Compound & Space group & Case & Method & Result \\
\hline
Rb2LiCdF6 & Fm-3m & neutral Li-on-Cd antisite, 40-atom cell, from the pure elements & GGA-PBEsol & E_form 1.7 eV \\
rhombohedral Fe2Sb3 & R-3c & - & GGA-PBEsol & polycrystalline transverse sound velocity 2.288 km/s; θD^el 287.6 K \\
orthorhombic AlYC & Cmcm & (110) surface plane, 9.7 Å thick & r²SCAN & work function Φ 3.2 eV \\
triclinic PbCu4Pt3 & P-1 & - & HSE & calculated E_gap 0.0 eV \\
tetragonal Ni4S & P-421c & - & PET-OMat-S (machine-learned potential) & mean atomic volume 11 Å^3/atom \\
Sr4Pd5Zn3 & P-6m2 & neutral Zn vacancy (site 1 of 2), 36-atom cell & GGA-PBEsol & DOS near EF (about ±0.4 eV) 0.368 states/eV per atom \\
MgSc5Cu4Ni2 & Cm & - & r²SCAN & average distance between Cu and its 14 nearest neighbours 2.951 Å; average distance between Ni and its 14 nearest neighbours 2.946 Å \\
MgCu2SiS2Se2 & Fmm2 & (110) surface, 5.5 Å film & HSE & ionization energy 6.6 eV \\